DFT results

compound & space group & system & functional & remark & result \\
\hline
c-Si & - & complex of a substitutional gold dopant and a substitutional antimony dopant, net spin 2 μB at charge 0 and 1 μB at charge -1 & HSE06 & the spin is unsure; such barriers missed their lab check, and real ones can be far lower & Marcus capture barrier (electron capture at charge 0) 0.07 eV; Marcus capture barrier (hole capture at charge -1) 0.57 eV \\
diamond-cubic Ge & Fd-3m & O on Ge's site, net spin 0 μB at charge 0 and 1 μB at charge -1 & r2SCAN & it has rearranged away from the named sites; depends on the cell's size; such barriers missed their lab check, and real ones can be far lower & Marcus capture barrier (electron capture at charge 0) 0.20 eV; Marcus capture barrier (hole capture at charge -1) 0.03 eV \\
monoclinic HfO$_{2}$ & - & copper on the hafnium site, net spin 2 μB at charge +1 and 1 μB at charge 0 & HSE06 & the same atoms are lower as another defect; the spin is unsure; the host also self-traps holes; from an extrapolated curve; such barriers missed their lab check, and real ones can be far lower & Marcus capture barrier (hole capture at charge 0) 0.09 eV \\
alpha-quartz SiO$_{2}$ & - & complex of arsenic on the silicon site and an oxygen vacancy, net spin 0 μB at charge +1 and 1 μB at charge 0, in a metastable form at charge 0 & HSE06 & other motions may carry the capture; one vibration describes it poorly; from an extrapolated curve; such barriers missed their lab check, and real ones can be far lower & Marcus capture barrier (hole capture at charge 0) 0.30 eV \\
4H-SiC & - & gold on the silicon site, on the hexagonal site of Si, net spin 3 μB at charge 0 and 2 μB at charge -1 & DD-r2SCAN & such barriers missed their lab check, and real ones can be far lower & Marcus capture barrier (electron capture at charge 0) 2.11 eV; classical capture barrier from the configuration-coordinate curves (hole capture at charge -1) 2.23 eV; Marcus capture barrier (hole capture at charge -1) 1.97 eV \\
bixbyite In$_{2}$O$_{3}$ & Ia-3 & nickel on the indium site, on the In site with 6 O neighbours at a mean 2.18 Å, net spin 1 μB at charge 0 and 2 μB at charge -1 & HSE06 & the host also self-traps holes; such barriers missed their lab check, and real ones can be far lower & Marcus capture barrier (hole capture at charge -1) 0.03 eV \\
beta-Ga$_{2}$O$_{3}$ & C2/m & copper on the gallium site, on the Ga site with 6 O neighbours at a mean 2.00 Å, net spin 2 μB at charge 0 and 1 μB at charge -1 & r2SCAN & the host also self-traps holes; such barriers missed their lab check, and real ones can be far lower & Marcus capture barrier (hole capture at charge -1) 0.26 eV \\
wurtzite AlN & - & hydrogen interstitial, net spin 0 μB at charge +1 and 1 μB at charge 0, in a metastable form at charge +1 & HISS & one charge is never the lowest (negative U); one vibration describes it poorly; other motions may carry the capture; from an extrapolated curve; such barriers missed their lab check, and real ones can be far lower & Marcus capture barrier (hole capture at charge 0) 0.11 eV \\